We ran r²SCAN+D3(BJ) on tetragonal Ba2 O5 Sc2 [P4/mmm, #123] and found that its mean atomic volume is 15.5 Å^3/atom.
When rhombohedral La1 S2 Tl1 [R3m, #160] is calculated with hybrid DFT (HSE06), the crystallographic density Dx is 5.689 g/cc, the nearest-neighbor distance averaged over all atoms is 2.965 Å, the lattice constant a is 4.259 Å, the length of lattice vector c is 22.71 Å and the mean distance d_avg of the 7 nearest atoms from the Tl site is 3.420 Å.